Computed values

## Heusler Cu2MnSn
r²SCAN results
E_f: 0.0 eV/atom

## Ca3UAs4 (I4/mmm)
r2SCAN+rVV10 results
total magnetic moment per atom: 0.0 Bohr magnetons per atom

## BiInSeS2 (P2_1/m)
HSE06 results
calculated E_gap: 1.8 eV

## Li2CaI4 (C2/m)
diffusion Monte Carlo on cohesion (with LDA's fixed nodes, against r2SCAN+rVV10) results
DMC correction to E_coh: -0.05 eV/atom

## W2Fe3Si (P6_3/mmc)
r²SCAN results
largest local moment: 2.44 μB
spontaneous magnetization: 1.13 T
spin polarization ratio at the Fermi energy (absolute value): 10 %
magnetic energy difference ΔE = E_other − E_FM (lowest-energy other order): 16 meV per magnetic atom

## (11-20) YNi4Ga6 surface (P-6m2), no spin
r²SCAN results
surface energy: 1.4 J/m²

## Li3TlCl6 (R3)
HSE06 results
calculated minimum vertical gap between the valence and conduction bands: 3.58 eV
calculated E_gap with SO coupling: 3.50 eV

## (112) Rb2S3 surface (Cmc2_1)
r2SCAN+rVV10 results
surface energy: 0.3 J/m²

## YAlSe3 (Ama2)
r2SCAN+rVV10 results
E_f: -1.6 eV/atom

## K2B4O7 (P-1)
r²SCAN results
E_f: -2.6 eV/atom
measured: K2B4O7 (phase not stated): formation enthalpy = -796.9 kcal/mol (polycrystal, 298 K, solution calorimetry)

## Cu2GeTeS2 (Cc)
r²SCAN results
B_0: 71 GPa

## BeZnSn2As4 (I-4)
r²SCAN results
atomic volume: 24 Å^3/atom